Calculated properties

MoGe2 in Pnma, (100) surface, 6.3 Å film | GGA-PBEsol | mean density of states in a window of roughly ±0.2 eV centred on E<sub>F</sub>: 0.630 states/eV per atom
B20 PtAl, Pb<sub>Al</sub>, 1 in 16 | GGA-PBEsol | lattice parameter along the a axis: 4.904 Å | mean dopant-site bond length (CN = 7): 2.748 Å | relative change in mean atomic volume: 2.466 %
AlB2-type ZrB<sub>2</sub> (11-20) surface, 7.9 Å film | r2SCAN+rVV10 (remark: doubtful: it includes the strain energy of another functional's geometry) | surface formation energy: 3.8 J m⁻²
BiI3 in P-31m, sheet, 2 layers | SCAN | EA: 4.1 eV